At the DFT-PBEsol level, a (10$\bar{1}$0)-oriented film of VIrGa (slab thickness of about 12 Å, indexed in the ordered cell, Ga atoms nearest the surface replaced with Si) shows a magnetic moment of 0.19 μB/atom.

At the DFT-PBEsol level, the (100) surface of Mn2FeNi (I-4m2) (5.2 Å film) (remark: doubtful) shows a magnetic moment of 0.96 μB/atom.